formula & symmetry & system & functional & result \\
\hline
La3FeBi & R3m & -2% biaxial strain in the (0001) plane & r²SCAN & lattice constant a 7.279 Å; lattice constant c 9.331 Å; density 7.930 g/cm³; mean distance to the nearest neighbour 2.678 Å; shortest distance from Bi to its first shell of neighbours 3.640 Å; longest distance from Bi to its first shell of neighbours 3.793 Å \\
Hg3As2I2 & C2/m & at 3 GPa & r2SCAN+D3(BJ) & lattice constant a 12.25 Å; lattice constant b 3.859 Å; lattice constant c 8.508 Å; density 8.437 g/cm³; mean distance to the nearest neighbour 2.635 Å; shortest distance from Hg to its first shell of neighbours 2.507 Å \\